optB88-vdW predicts that a neutral Ru vacancy in NbMo2RuN4 (P3m1) (32-atom cell, from the pure elements) (remark: doubtful: it includes the strain energy of another functional's geometry) has a formation energy of -2.26 eV.
DFT-PBEsol predicts that a neutral Te-on-Se antisite in K2PbSeTe (P21/m) (40-atom cell, from the pure elements) has a formation energy of 0.49 eV.
DFT-r2SCAN predicts that neutral antisite Ti on the Nb sublattice (8-fold site) in PdNb3Ti4 (Pmmm) (32-atom cell, from the pure elements) has a formation energy of -0.14 eV.
DFT-HSE06 predicts that a neutral Te vacancy (next to 6 Sb) in Ge3Sb2Se3Te3 (P1) (33-atom cell, from the pure elements) (remark: doubtful: it includes the strain energy of another functional's geometry) has a formation energy of 1.44 eV.
PET-OMat-S (machine-learned potential) gives a neutral In interstitial in SrLa5In6 (Immm) (24-atom cell, from the pure elements) a formation energy of 1.27 eV.
DFT-r2SCAN gives a neutral Cu-site vacancy in CuScB (Cmcm) (30-atom cell, from the pure elements) a formation energy of 1.18 eV.
DFT-PBEsol gives a neutral Ag-site vacancy (next to 9 Ag and 3 Al) in AlAg3 (C2/c) (32-atom cell, Ag-rich) a formation energy of 0.82 eV.
r2SCAN+SOC predicts that a neutral interstitial C atom in Zn7Rh (Fm-3m) (32-atom cell, Zn-rich) (remark: doubtful) has a formation energy of 2.90 eV.
SevenNet-l3i5 (machine-learned potential) gives a neutral Se-site vacancy (site 3 of 3) in Nb2PdSe6 (C2/m) (27-atom cell, from the pure elements) (remark: doubtful: it includes the strain energy of another functional's geometry) a formation energy of 1.33 eV.
DFT-r2SCAN predicts that a neutral Sn-site vacancy (site 1 of 2) in Sn4CoSc (Fmmm) (24-atom cell, from the pure elements) has a formation energy of 1.05 eV.
DFT-r2SCAN predicts that neutral antisite Si on the Mn sublattice (6-fold site) in Mn4YSi2 (Cmmm) (28-atom cell, from the pure elements) (remark: doubtful: the cells may be in different spin or electronic states, so their differences needn't come from the stated change) has a formation energy of -2.27 eV.
DFT-PBEsol predicts that a neutral C-site vacancy (site 5 of 7) in Ta4Hf3C7 (P1) (42-atom cell, from the pure elements) (remark: doubtful: it relaxed to a cell whose proportions differ from the given one's by over 8%) has a formation energy of 1.13 eV.
DFT-HSE06 predicts that a neutral interstitial F atom in Li6AsSb (P-6m2) (24-atom cell, from the pure elements) (remark: doubtful: it includes the strain energy of another functional's geometry) has a formation energy of -3.89 eV.
PET-OMat-S (machine-learned potential) predicts that a neutral Ru-site vacancy in Rh4RuV3 (Amm2) (32-atom cell, from the pure elements) has a formation energy of 1.98 eV.
MACE-MPA-0+D3(BJ) (machine-learned potential) predicts that neutral antisite Au on the Cs sublattice in Au2K3CsSb2 (Pm) (32-atom cell, from the pure elements) has a formation energy of 1.30 eV.
PBEsol+D3(BJ) predicts that a neutral Al vacancy (site 4 of 4) in GaAl4B3N8 (Cm) (32-atom cell, from the pure elements) (remark: doubtful: it includes the strain energy of another functional's geometry) has a formation energy of 8.72 eV.